crystal	case	functional	remark	core-level C 1s binding-energy shift (relative to C bonded to 3 H and C in gaseous W(NtBu)2(NMe2)2) [eV]
α-cristobalite SiO<sub>2</sub> (101) with silanol number α<sub>OH</sub> = 4.9 nm⁻² (single silanols)	C atom (in C10H24N3W; bonded to 3 H and C; one of 6 alike) of the adsorbed product of the step O-H* + W(NtBu)2(NMe2)2 → O-W(NtBu)2(NMe2)* + HNMe2, coverage 0.61 per nm²	HSE06 ΔSCF on r²SCAN+rVV10 geometries	not checked against measurements; the product may have lower forms	-0.01